First-principles data

formula & space group & case & functional & result \\
\hline
YMoN$_{3}$ & Ama2 & (010) face, 14.4 Å film & HSEsol & theoretical band-gap energy 2.19 eV \\
La$_{2}$AuGe & P4/mmm & neutral Ge monovacancy, 32-atom cell & PBEsol & near-Fermi-level density of states (DOS, window half-width ≈ 0.4 eV) 0.874 states/eV per atom \\